Calculated properties

## amorphous Ga2O3, O atom (neighbours Ga at 1.92 Å (which has 4 O), Ga at 2.00 Å (4 O), Ga at 2.01 Å (5 O), Ga at 2.34 Å (5 O); 2.07 Å from the defect) at an O vacancy (charge +2; the missing O was bonded to 3 Ga; nearest metals Ga at 1.7 Å, Ga at 2.1 Å, Ga at 2.8 Å, Ga at 3.1 Å and Ga at 3.6 Å), 1 eV broadening, energy scale calibrated to ZnO's measured peak
LAK with a full core hole on r2SCAN geometries results
remark: such values missed their lab check; a learned potential made the glass; includes a lasting rearrangement of the glass
rising-edge energy at 0.25 Mb in the O K-edge absorption spectrum: 532.43 eV
E_centroid (O K-edge XAS, 528–548 eV): 538.28 eV
O K-edge absorption peak energy (single peak): 533.6 eV

## amorphous indium gallium zinc oxide with an atomic ratio of In:Ga:Zn = 2:1:2, O atom (neighbours Zn at 1.95 Å (which has 4 O), Ga at 2.15 Å (5 O), In at 2.18 Å (6 O), In at 2.24 Å (6 O); 3.5 Å from the defect) at an O vacancy (charge 0; the missing O was bonded to 2 Ga and 1 Zn; nearest metals Ga at 1.3 Å, Zn at 1.9 Å, Ga at 2.7 Å, Zn at 2.8 Å and In at 3.4 Å), 1 eV broadening, energies calibrated against the measured ZnO peak
r2SCAN with half a core hole results
remark: such values missed their lab check; a learned potential made the glass; includes a lasting rearrangement of the glass
rising-edge energy at 0.25 Mb in the O K-edge absorption spectrum: 531.62 eV
E_centroid (O K-edge XAS, 528–548 eV): 538.34 eV
1st peak energy in O K-XANES (of 3 peaks): 534.1 eV
O K-edge absorption peak energy (2nd of 3 peaks): 538.3 eV
O K-edge absorption peak energy (3rd of 3 peaks): 540.8 eV